compound; symmetry; case; functional; remark; Em in the (001) plane (w/o ZPE) [eV]; (001) in-plane migration barrier with zero-point correction [eV]
NbB₂; #191; interstitial F diffusion; r²SCAN; "not checked against measurements; the real crystal is probably full of vacancies, unlike this ideal one"; 0.42; 0.40